Calculated properties

orthorhombic RbCdHg3As3 (Pmm2, no. 25) by PBEsol+D3(BJ) (remark: doubtful: it includes the strain energy of another functional's geometry) => RbHg4As3–RbCd4As3 mixing energy (P4/mmm endmembers as reference) 26.57 meV/atom